HSE06 on r²SCAN geometries run on Sb2Te3, Te PKA, tetradymite structure, 3-fold coordinated by Sb, 140-atom supercell at 0 K, r2SCAN+rVV10 lattice constants, recoil ~3° from [11-20] and 42° from a bond direction, impact parameter 0.2 Å with the Te atom 4.3 Å ahead, single trajectory at 8.29 eV recoil energy (remark: not checked against measurements) finished: energy stored in the relaxed damage = 2.09 eV
BEEF-vdW on rev-vdW-DF2 geometries run on bare monoclinic HfO2(001) substrate, ordered monolayer of the carboxylic acid C12H22O2 (R-COOH → RCOO* + H*, R = undec-10-enyl, H* on a surface anion) (remark: not checked against measurements; the surface may rebuild to a lower form; a small difference, which magnifies errors; at one density or more, includes a rearrangement of the surface) finished: reaction energy per added molecule (on going from 2.53 to 3.79 per nm², negative if favourable) = -1.9 eV
DFT-r2SCAN run on Sb_Ti-doped cubic SrTiO3 (Pm-3m) at 12.5% Ti-site occupancy (2.1×10^21 cm^-3), periodically doped with neutral impurities, r2SCAN cell parameters from before doping, excluding SOC (remark: not checked against measurements; forms that distort the whole host were lower) finished: shift on doping of the lowest level into which the conduction band edge splits = 0.190 eV, spectral weight of the lowest level into which the conduction band edge splits = 72 %, shift on doping of the second-lowest level into which the conduction band edge splits = 0.533 eV, spectral weight of the second-lowest level into which the conduction band edge splits = 19 %
LAK on r²SCAN geometries run on InAlP2 (P-4m2) with Si on 6.25% of the Al sites (6.8×10²⁰ cm⁻³), ordered alloy, periodic array of neutral dopants, at the undoped r2SCAN lattice, no spin-orbit coupling (remark: not checked against measurements) finished: band velocity relative to the undoped band's (corrected for the array's band folding, at the Fermi surface) = 0.85, spectral weight kept by the unfolded band (at the Fermi surface) = 72 %, share of the band on Si (at the Fermi surface) = 9.2 %, share of the band on the replaced atom before doping (at the Fermi surface) = 1.4 %